First-principles data

* an O vacancy near the interface of amorphous SiO2 on amorphous InGaZnO4, 1.6 Å into the amorphous SiO2 from interface 1: r²SCAN (remark: one site in one model; shallow levels aren't counted) stable charge across the gap of amorphous InGaZnO4 2 e